First-principles data

Crystal  Space group  Method  Formation energy [eV/atom]
Ca2LaInSeS3  Pm, no. 6  HSE06  -1.83